DFT results

- HCOOH adsorbed on bare TiN(111), ending in Ti, coverage 1.08 per nm², intact: vdW-DF2 (remark: the program warned about an electronic state; may include a change of the slab's magnetic state; at best metastable, as a reacted form is lower in r2SCAN+rVV10) shortest interfacial C-Ti bond, adsorbate C to substrate Ti 2.17 Å